Computed values

Compound & Symmetry & Case & Method & Result \\
\hline
trigonal ordered Hg$_{0.25}$Zn$_{0.75}$S & P3m1 & +1.12% shear strain between [1-100] and [11-20] & DFT (r2SCAN) & mean distance to the nearest neighbour 2.353 Å; shortest distance from Zn to its first shell of neighbours 2.313 Å; longest distance from Zn to its first shell of neighbours 2.370 Å \\
hexagonal Ru$_{6}$Ge$_{2}$Si & P$\bar{6}$ & +1% biaxial strain in the (0001) plane, other dimensions held & DFT (PBEsol) & mean distance to the nearest neighbour 2.425 Å; shortest distance from Ru to its first shell of neighbours 2.339 Å \\
TiGeS2Se2 & - & two-dimensional crystal & DFT (PBE) & mean distance to the nearest neighbour 2.475 Å; height between the outermost atoms 3.201 Å; lattice constant a 3.409 Å; lattice constant b 6.272 Å; mean distance from the Ti site to its 6 nearest neighbours 2.523 Å \\
rhombohedral ordered Sc$_{0.8}$Ga$_{0.2}$N & R$\bar{3}$m & on the lattice of Sc4InN5 & DFT (PBEsol) & mean distance to the nearest neighbour 2.245 Å; mean distance from the Ga site to its 6 nearest neighbours 2.206 Å \\
hexagonal V$_{2}$WC$_{3}$ & P$\bar{6}$2c & on the lattice of V2WN3 & DFT (r2SCAN) & mean distance to the nearest neighbour 2.096 Å; mean distance from the C site to its 6 nearest neighbours 2.104 Å \\
MoSe$_{2}$ & - & free-standing 2D crystal, +0.5% uniaxial strain in its plane, at right angles to a shortest lattice vector & DFT (PBEsol) & mean distance to the nearest neighbour 2.515 Å; height between the outermost atoms 3.324 Å; shortest distance from Mo to its first shell of neighbours 2.515 Å; longest distance from Mo to its first shell of neighbours 2.519 Å; transverse strain in the plane -0.104 % \\
CaF2-type CoSi$_{2}$ & - & +2% biaxial strain in the (001) plane, other dimensions held & DFT-LDA & mean distance to the nearest neighbour 2.319 Å; shortest distance from Co to its first shell of neighbours 2.319 Å; longest distance from Co to its first shell of neighbours 2.319 Å \\
orthorhombic GaB$_{5}$As$_{6}$ & Pmm2 & -3% uniaxial strain along [001], other dimensions held & DFT (r2SCAN) & mean distance to the nearest neighbour 2.084 Å; shortest distance from As to its first shell of neighbours 2.036 Å; longest distance from As to its first shell of neighbours 2.300 Å \\
2H-SiC & - & +1% biaxial strain in the (0001) plane, other dimensions held & DFT (PBE) & mean distance to the nearest neighbour 1.908 Å; shortest distance from C to its first shell of neighbours 1.908 Å; longest distance from C to its first shell of neighbours 1.912 Å \\
monoclinic Ge$_{2}$Si$_{4}$C & Cm & -3% biaxial strain in the (010) plane, other dimensions held & DFT-LDA & mean distance to the nearest neighbour 2.070 Å; shortest distance from Ge to its first shell of neighbours 1.943 Å; longest distance from Ge to its first shell of neighbours 2.354 Å \\
NbOBrI & - & sheet, +1.5% biaxial strain in its plane & DFT (PBEsol) & mean distance to the nearest neighbour 2.273 Å; height between the outermost atoms 4.148 Å; shortest distance from I to its first shell of neighbours 2.870 Å; longest distance from I to its first shell of neighbours 2.870 Å \\
Co2PtSi6 & Immm & -2.25% biaxial strain in the (100) plane, other dimensions held & DFT (PBEsol) & mean distance to the nearest neighbour 2.283 Å; shortest distance from Si to its first shell of neighbours 2.257 Å; longest distance from Si to its first shell of neighbours 2.928 Å \\